Ru$_6$NbTa$_5$ (Immm, No. 71) / r2SCAN / V/N: 15.7 Å3/atom
Al$_2$AgBa (Cmcm, No. 63) / r2SCAN / V/N: 26.1 Å3/atom
C$_{16}$H$_8$Cl$_2$Cu$_2$N$_4$O$_2$ (P$\bar{1}$, No. 2) / r2SCAN / r²SCAN energy gap without spin-orbit interaction: 0.26 eV
AlCuLu (P$\bar{6}$2m, No. 189) / r2SCAN / real part of the dielectric constant at a wavelength of 633 nm: -2.5 / dielectric loss factor ε″ at 633 nm wavelength: 18
Cu$_3$ScLa (Cmcm, No. 63) / r2SCAN / ε″ (interband, 3 eV): 9.6 / ε″ (interband, 5 eV): 5.0
FeCu3Zn4 (P4/mmm) / r2SCAN / maximum local spin magnetic moment μ$_{spin}$ within a sphere: 2.82 Bohr magnetons
BaScIn2 (P4/mmm) / r2SCAN / real part of the dielectric constant at a wavelength of 633 nm: -5.0 / dielectric loss factor ε″ at 633 nm wavelength: 20
SnK$_2$F$_6$ (P4$_2$/mnm, No. 136) / r²SCAN shifted to the HSE06 gap / ordinary index n$_o$ at 589 nm (E ⊥ c): 1.36 / refractive index n$_c$ at 589 nm: 1.37
Ga$_2$ZnCu$_6$ (C2/m, No. 12) / r2SCAN / DOS(E$_F$): 0.25 per eV per atom
C$_{17}$H$_{10}$Br$_2$F$_2$N$_6$ (P2$_1$/m, No. 11) / HSE06 / computed smallest direct band-gap energy E$_g$,dir: 3.60 eV / computed band gap including spin-orbit coupling: 3.56 eV
Tb$_2$LaCs$_3$Te$_6$ (C2/m, No. 12) / r²SCAN+rVV10 / conduction-band effective mass: 0.49 m_e
Ta$_4$FeNiO$_{12}$ (Cmmm, No. 65) / r²SCAN+U / mean Bader charge on nickel atoms: 1.40 e / mean Bader charge on iron atoms: 1.54 e / mean Bader charge on tantalum atoms: 3.06 e / mean Bader charge on oxygen atoms: -1.27 e
SnMnTl$_2$F$_6$ (R$\bar{3}$, No. 148), 119Sn nuclear gamma resonance (NGR) spectrum / r2SCAN / Sn isomer shift relative to CaSnO$_3$ or SnO$_2$: 4.44 mm/s / Mössbauer quadrupole splitting of tin: -0.26 mm/s / main component V$_{zz}$ of the EFG tensor at Sn: 3.13 ×10²¹ V/m² / Sn quadrupolar asymmetry parameter η$_Q$: 0.04
GaIrCoNb (I$\bar{4}$m2, No. 119) / r2SCAN / formation energy from the elements: -0.41 eV atom⁻¹
GaCd$_2$KO$_4$ (I$\bar{4}$2m, No. 121) / r2SCAN / conduction-band effective mass: 0.23 m_e
AuSr$_3$Ba$_4$ (P4/mmm, No. 123) / r2SCAN / minimum barium–gold bond distance d$_{min}$: 3.47 Å / NN Ba–Ba separation: 3.72 Å / NN Sr–Sr separation: 4.15 Å
Cu$_7$Rh$_3$ (C2/m, No. 12) / r2SCAN / ε″ (interband, 0.5 eV): 105 / ε″ (interband, 0.75 eV): 77 / ε″ (interband, 1 eV): 55 / ε″ (interband, 1.25 eV): 40 / ε″ (interband, 1.5 eV): 31 / ε″ (interband, 2 eV): 20
Mg$_2$BiSbO$_6$ (R3, No. 146) / r2SCAN / avg. Bader vol. (Bi): 17.4 Å^3 / avg. Bader vol. (Mg): 4.8 Å^3 / avg. Bader vol. (Sb): 9.4 Å^3 / avg. Bader vol. (O): 14.1 Å^3
FeLi$_6$Br$_8$ (I4/mmm, No. 139) / r²SCAN+U / minimum iron–bromine bond distance d$_{min}$: 2.65 Å / minimum lithium–bromine bond distance d$_{min}$: 2.74 Å
Zn$_2$Rh$_4$NiTi (P4/mmm, No. 123) / r2SCAN / V/N: 13.3 Å3/atom
Sn$_6$SrBa (P$\bar{6}$m2, No. 187) / r2SCAN / product of resistivity and electron mean free path along the least favourable axis: 47.4 ×10⁻¹⁶ Ω m²
NaPd3Sn2 (P6mm) / r2SCAN / DOS(E$_F$): 0.51 per eV per atom
MnNbTi$_3$ (C2/m, No. 12) / r2SCAN / product of resistivity and electron mean free path along the least favourable axis: 32.2 ×10⁻¹⁶ Ω m²
U3Fe2Si7 (Cmmm) / r2SCAN / avg. Bader vol. (U): 19.6 Å^3 / avg. Bader vol. (Fe): 13.5 Å^3 / avg. Bader vol. (Si): 16.0 Å^3